First-principles data

crystal	space group	functional	result
Y4Au2O	P2_1/m, no. 11	r2SCAN meta-GGA	minimum yttrium–oxygen bond distance d_min 2.19 Å; minimum yttrium–gold bond distance d_min 2.93 Å
CsTlAl2Cl8	R-3	HSE06 hybrid DFT	calculated Eg (direct) 5.93 eV; calculated SOC-corrected band gap 5.56 eV; calculated minimum direct band gap with spin-orbit coupling 5.56 eV
La5Bi3	P6_3/mcm, no. 193	r2SCAN+rVV10	unscreened plasma frequency 2.25 eV; root mean square (RMS) electron velocity on the Fermi surface 3.08 ×10⁵ m/s; ρλ 34.6 ×10⁻¹⁶ Ω m²; ωp,min 1.73 eV; maximum plasma energy ħω_p 3.05 eV; product of bulk resistivity and mean free path (ρ0λ) along the optimal axis 20.4 ×10⁻¹⁶ Ω m²
Mg3In5Ga3	P-62m, no. 189	r2SCAN meta-GGA	real permittivity ε′ at 633 nm -36; imaginary relative permittivity (2nk) at 633 nm 16
SrCaCoO4	P-1, no. 2	r2SCAN+U	conduction-band effective mass at 17° from [1−1−1] 28 m0
monoclinic TlInS2	-	r2SCAN+rVV10	electron effective mass me* at 16° from c 0.19 m0; me*[010] 0.34 m0; electron effective mass at 16° from the normal to the bc plane 0.40 m0
AcMgGeI	R-3m, no. 166	r2SCAN+rVV10	formation energy from the elements -1.09 eV per atom
GeHTe	P-1	r2SCAN+rVV10 shifted to the HSE06 gap	static refractive index n(0) 4.32; electronic dielectric constant 18.6; index of refraction at 589 nm 3.31; optical birefringence (λ → ∞) 2.611; Δn at 589 nm 2.022; lowest photon energy with direct absorption coefficient α_dir ≥ 1 μm⁻¹ 0.64 eV